First-principles data

gas-phase reaction Ru(C2H5)Cp(CO) + HOSiH2OSiH2OH → RuH(OSiH2OSiH2OH)(C2H5)Cp(CO), second reactant: a molecular model of a pair of neighbouring silanols; surface modeled: silica
functional: ωB97X-D3(BJ)
Δ‡S at 298 K and 1 bar (singlet PES, referenced to separated reactants): -207.6 J/(mol K)
zero-point energy correction to the activation enthalpy from separated reactants (singlet pathway): -0.9 kJ/mol